Computed values

vdW-DF predicts that Ag2 F5 Li1 Na2 (space group Imm2) (remark: doubtful: the cell and its end members may not have kept one structure) has an E_mix (ref. Na3Ag2F5 and Li3Ag2F5, both Immm) of 6.179 meV atom⁻¹.